First-principles data

Calculations on an F atom (bonded to S, and to Rh of the surface; one of 2 alike) of intact adsorbed SF4 on adsorbate-free Rh(111) (adsorbate coverage of 1.01 per nm²) with r2SCAN+rVV10 yield a length of the F–S bond of 1.79 Å, a distance from adsorbate F to the bonded surface Rh atom of 2.23 Å and a height above the topmost non-hydrogen atom of the adsorbate-free surface of 2.2 Å. With r2SCAN+rVV10, we obtain for an F atom (bonded to S; one of 5 alike) of intact adsorbed SF6 on clean α-Al2O3(0001) (adsorbate coverage of 0.73 per nm²) a length of the F–S bond of 1.57 Å and a height above the topmost non-hydrogen atom of the adsorbate-free surface of 4.1 Å.